{"formula": "isolated neutral Cu–Se diatomic system", "case": "lowest electronic state found, positive when Se carries the partial positive charge", "xc": "scalar-relativistic r²SCAN", "dipole moment (1.2 Å apart) [D]": -1.04, "dipole moment (1.3 Å apart) [D]": -1.54, "dipole moment (1.4 Å apart) [D]": -1.93, "dipole moment (1.5 Å apart) [D]": -2.25, "dipole moment (1.6 Å apart) [D]": -2.53, "dipole moment (1.8 Å apart) [D]": -2.98}
{"formula": "gaseous GaMe3(NH2Me)", "xc": "PBE0-D3(BJ)", "dipole moment [D]": 4.32, "HOMO energy [eV]": -6.71, "computed HOMO-LUMO gap [eV]": 6.13, "zero-point energy [kJ/mol]": 457.6, "standard entropy at 298 K [J/(mol K)]": 445, "harmonic wavenumber of the strongest infrared band [cm-1]": 999}
{"formula": "isolated neutral S–Sc diatomic system", "case": "lowest electronic state found, positive when Sc carries the partial positive charge", "xc": "scalar-relativistic r²SCAN", "dipole moment (1.6 Å apart) [D]": 2.72, "dipole moment (1.8 Å apart) [D]": 3.69, "dipole moment (2 Å apart) [D]": 4.63}
{"formula": "gaseous GeFCl3", "case": "name: trichlorofluorogermane", "xc": "ωB97M-V without VV10//ωB97X-D3(BJ)", "dipole moment [D]": 0.99}